DFT results

- HgO2 (space group Pa-3), under 15 GPa: HSE computed band-gap energy 1.19 eV
- Ta2Si3C4Ge (space group I-4m2), (110) in-plane biaxial strain of -3%: r²SCAN lattice strain perpendicular to the (110) planes 3.291 %